DFT results

Heusler ScNi2Sn (space group Fm-3m) was studied in r2SCAN, where its heat of formation equals -0.53 eV per atom.